DFT results

* Sr2CaIr (space group Pnma): HSE03 N(E) within ~0.4 eV of EF 0.474 states/eV per atom
* Al5N4As (space group Cm, #8), Si on the Al site (Si_{Al}) (next to 4 N), 1 in 15: WC N(E) within ~0.4 eV of EF 0.077 states/eV per atom
* La2AgAl7 (space group P-4m2, #115), neutral La-on-Al antisite (La_{Al}) (site 2 of 5), 40-atom cell: BEEF-vdW N(E) within ~0.4 eV of EF 0.454 states/eV per atom
* ScCuGe (space group P31m, #157), Si on the Ge site (Si_{Ge}) (next to 3 Cu and 6 Sc), 1 in 9: HSE06 N(E) within ~0.4 eV of EF 0.122 states/eV per atom
* In3S4 (space group Fd-3m, #227): HSE06 N(E) within ~0.4 eV of EF 0.297 states/eV per atom
* Hf2Zr2N3 (space group P-1, #2), C on the N site (C_{N}) (next to 2 Hf and 4 Zr), 1 in 12: PBEsol N(E) within ~0.4 eV of EF 0.352 states/eV per atom
* WMnFe4 (space group F-43m), Mo substituting for W, 1 in 4: r²SCAN (remark: doubtful) N(E) within ~0.4 eV of EF 0.591 states/eV per atom, spin polarization around the Fermi energy -1.34 %, total spin magnetic moment of the cell 48.32 μ_B, maximum local spin moment 3.589 μ_B
* In5N2PAs2 (space group Imm2, #44), neutral In vacancy (V_{In}) (next to 2 As and 2 P), 30-atom cell: LDA N(E) within ~0.4 eV of EF 0.287 states/eV per atom
* Pt2B (space group P63/mmc), Ni substituting for Pt, 1 in 16: r²SCAN N(E) within ~0.4 eV of EF 0.475 states/eV per atom
* NiAs-type AlP (space group P63/mmc), Si substituting for P, 1 in 24: HSE06 N(E) within ~0.4 eV of EF 0.132 states/eV per atom
* MoVS3Se (space group Pmm2, #25), P on the S site (P_{S}) (site 2 of 3), 1 in 12: r2SCAN+D3(BJ) N(E) within ~0.4 eV of EF 0.414 states/eV per atom
* MgRuNiGa (space group F-43m, #216), neutral Ni-on-Ga antisite (Ni_{Ga}), 32-atom cell: r²SCAN N(E) within ~0.4 eV of EF 0.526 states/eV per atom
* SrHfZr2N4 (space group R3m), neutral Hf vacancy, 32-atom cell: r2SCAN+SOC N(E) within ~0.4 eV of EF 0.178 states/eV per atom
* ordered ScSe0.25S0.75 (space group Cmmm, #65): r2SCAN+SOC N(E) within ~0.4 eV of EF 0.480 states/eV per atom
* Ce2Si7 (space group Cmmm), In substituting for Si (4-fold site), 1 in 28: r²SCAN N(E) within ~0.4 eV of EF 0.991 states/eV per atom
* CaYAgIn (space group F-43m, #216), neutral Y-on-Ca antisite (Y_{Ca}), 32-atom cell: SCAN+rVV10 N(E) within ~0.4 eV of EF 0.500 states/eV per atom
* Ca6ZnAl (space group C2/m, #12): BEEF-vdW N(E) within ~0.4 eV of EF 0.870 states/eV per atom
* AuAg5In2 (space group Pbam, #55), neutral In-on-Ag antisite (In_{Ag}) (site 2 of 3), 32-atom cell: HSE06 N(E) within ~0.4 eV of EF 0.256 states/eV per atom
* Ti4ZnInO2 (space group P-6m2, #187), neutral Ti vacancy (V_{Ti}) (site 2 of 2), 32-atom cell: r²SCAN N(E) within ~0.4 eV of EF 0.595 states/eV per atom
* IrIn3 (space group P42/mnm, #136), Hg on the In site (Hg_{In}) (2-fold site), 1 in 24: SG4 N(E) within ~0.4 eV of EF 0.327 states/eV per atom
* LaPt4Zn2Al (space group R-3m, #166), neutral Pt vacancy (V_{Pt}) (4-fold site), 32-atom cell: HSE06 N(E) within ~0.4 eV of EF 0.355 states/eV per atom
* BaPt2Ga2 (space group I4/mmm, #139), La on the Ba site (La_{Ba}), 1 in 5: HISS N(E) within ~0.4 eV of EF 0.464 states/eV per atom
* Ta2Nb2Mn (space group I4/mmm, #139), neutral Ta vacancy (V_{Ta}), 25-atom cell: optB86b-vdW N(E) within ~0.4 eV of EF 1.067 states/eV per atom
* Ba2CaPd3Bi4 (space group P-4m2), neutral Pd vacancy (5-fold site), 30-atom cell: r²SCAN N(E) within ~0.4 eV of EF 0.490 states/eV per atom
* Co4Pt3Pd (space group P4/mmm): TM N(E) within ~0.4 eV of EF 0.987 states/eV per atom, spin polarization around the Fermi energy -60.94 %, maximum local spin moment 1.977 μ_B
* TaMoN (space group P4/nmm, #129), Se on the N site (Se_{N}), 1 in 8: r²SCAN N(E) within ~0.4 eV of EF 0.267 states/eV per atom
* TiNbGe (space group P-62m, #189), neutral Nb vacancy (V_{Nb}), 27-atom cell: SOGGA N(E) within ~0.4 eV of EF 0.647 states/eV per atom
* Ba2Pd4AuSn3 (space group P-4m2, #115), Si on the Sn site (Si_{Sn}) (5-fold site), 8.33% Si: PBEsol N(E) within ~0.4 eV of EF 0.526 states/eV per atom
* Sc7CBr12 (space group R3), Bi substituting for Sc (6-fold site), 7.14% Bi: r2SCAN+SOC (remark: doubtful: a missing or small moment may come from starting with too little spin, or none) N(E) within ~0.4 eV of EF 0.389 states/eV per atom
* W3P (space group C2, #5), Te on the P site (Te_{P}), 1 in 8: PBEsol N(E) within ~0.4 eV of EF 0.619 states/eV per atom
* SrRh6Ge3Si (space group P-6m2, #187), neutral Rh vacancy (V_{Rh}) (5-fold site), 33-atom cell: r²SCAN N(E) within ~0.4 eV of EF 0.374 states/eV per atom
* La2Ru5Si4 (space group Fmmm), neutral H interstitial, 33-atom cell: HSE06 (remark: doubtful: the average over energy may be far from the value at the Fermi level itself, and can even change the other way) N(E) within ~0.4 eV of EF 0.185 states/eV per atom